First-principles data

Calculations on P on O's site in beta-Ga2O3 [C2/m] (charge -1, on the O site with 3 Ga at 1.84 to 1.94 Å) with r²SCAN (remark: such values missed their lab check, which had only other elements) yield an initial-state chemical shift of the gallium 2p binding energy for one atom 2.2 Å from the centre of the defect, referenced to the perfect lattice of -0.31 eV, a Ga 2p binding-energy shift from the defect-free crystal in the initial-state approximation (average of 2 atoms 2.3 Å from the defect center) of -0.36 eV, a Ga 2p binding-energy shift from the defect-free crystal in the initial-state approximation (average of 2 atoms 2.7 Å from the defect center) of -0.45 eV and an initial-state chemical shift of the gallium 2p binding energy for one atom 3.2 Å from the centre of the defect, referenced to the perfect lattice of -0.24 eV.
Calculations on a Ga-on-N antisite (Ga<sub>N</sub>) in wurtzite GaN [P6<sub>3</sub>mc] (defect charge of +4) with r²SCAN (remark: such values missed their lab check, which had only other elements) yield an initial-state chemical shift of the gallium 2p binding energy for one atom 0.7 Å from the centre of the defect, referenced to the perfect lattice of 3.54 eV, a Ga 2p binding-energy shift from the defect-free crystal in the initial-state approximation (average of 2 atoms 2.3 Å from the defect center) of 2.58 eV, an initial-state chemical shift of the gallium 2p binding energy for one atom 2.5 Å from the centre of the defect, referenced to the perfect lattice of 2.35 eV, an initial-state chemical shift of the gallium 2p binding energy for one atom 2.9 Å from the centre of the defect, referenced to the perfect lattice of 2.18 eV and a Ga 2p binding-energy shift from the defect-free crystal in the initial-state approximation (average of 3 atoms 3.3 Å from the defect center) of 1.71 eV.